With PBEsol, we obtain for SrIr3B2 (P6/mmm, no. 191) a bulk modulus of 237 GPa. Calculations on Na2CdGeTe2Se2 (C2) with PBEsol yield a bulk modulus of 28 GPa. Calculations on ScNbFe4 (F-43m, no. 216) with PET-OMat-S (machine-learned potential) yield a bulk modulus of 139 GPa. With PBEsol, we obtain for Ti3NbAl4 (Pm, no. 6) a bulk modulus of 129 GPa. With PBEsol, we obtain for K2AgIrH6 (P-3m1) a bulk modulus of 24 GPa. With GFN1-xTB (tight binding), we obtain for Ga5NP4 (Imm2, no. 44) a bulk modulus of 71 GPa. With PBEsol, we obtain for PbSi6C7 (I-4m2) a bulk modulus of 201 GPa. With MACE-MPA-0 (machine-learned potential), we obtain for Ru7Rh2 (P-31m, no. 162) a bulk modulus of 322 GPa. Calculations on ZrAuAl2 (P4/mmm, no. 123) with PBEsol yield a bulk modulus of 129 GPa. With PET-MAD-S 1.6 (machine-learned potential), we obtain for Hf6W3PdAu2 (Cmmm, no. 65) a bulk modulus of 143 GPa. With rVV10, we obtain for Hf2SSe2Te (P3m1, no. 156) a bulk modulus of 34 GPa. Calculations on KLiPtF6 (P312) with SevenNet-0 (machine-learned potential) yield a bulk modulus of 28 GPa. Calculations on TaW4Mo (Cmm2, no. 35) with PBEsol yield a bulk modulus of 296 GPa. Calculations on RbBiCl3F (Cm, no. 8) with HSE06 yield a bulk modulus of 13 GPa. Calculations on HfSi (Fm-3m) with PBEsol yield a bulk modulus of 128 GPa. Calculations on Fe3CoPt2 (P4/mmm, no. 123) with r²SCAN yield a bulk modulus of 210 GPa. Calculations on fcc Ca (Fm-3m) with LDA yield a bulk modulus of 19 GPa. Experiment gives it a bulk modulus of 17.6 GPa. With BEEF-vdW, we obtain for Zr3GeO8 (Pmmm, no. 47) a bulk modulus of 187 GPa. With r²SCAN, we obtain for ScYO3 (R-3, no. 148) a bulk modulus of 166 GPa. Calculations on Sc8Si5C (I-4) with PET-OMat-S (machine-learned potential) yield a bulk modulus of 81 GPa. Calculations on elemental iron (Fm-3m, no. 225) (under 2.5 GPa pressure) with PET-OMAD-S (machine-learned potential) yield a bulk modulus of 315 GPa. Experiment gives Fe (Im-3m) at ambient pressure a bulk modulus of 160 GPa (approximate value). With PBEsol, we obtain for Pb2HgSnSe4 (P2/m, no. 10) a bulk modulus of 57 GPa. Calculations on K2Mg2PAs (P4mm, no. 99) with PET-MAD-S 1.6 (machine-learned potential) yield a bulk modulus of 31 GPa. With PET-OMat-S (machine-learned potential), we obtain for TlGa2Al3As6 (P3m1, no. 156) a bulk modulus of 59 GPa. Calculations on TiWZn4 (P4/mmm, no. 123) with HSE06 yield a bulk modulus of 126 GPa. With PBEsol, we obtain for HfWNbC3 (I4mm, no. 107) a bulk modulus of 315 GPa. Calculations on Nb2Ge3 (I4/mmm, no. 139) with PET-OMat-S (machine-learned potential) yield a bulk modulus of 133 GPa. Calculations on NaMoO2 (R-3m, no. 166) with PBEsol yield a bulk modulus of 168 GPa. Calculations on KInO2 (P6_3/mmc, no. 194) with SevenNet-0 (machine-learned potential) yield a bulk modulus of 84 GPa. Calculations on Y3AgZn2 (P4/mmm, no. 123) with PBEsol yield a bulk modulus of 69 GPa. Calculations on In2B5N6P (R3m, no. 160) with PBEsol yield a bulk modulus of 210 GPa. Calculations on LaY2TiO (P4/mmm) with SevenNet-0 (machine-learned potential) yield a bulk modulus of 66 GPa.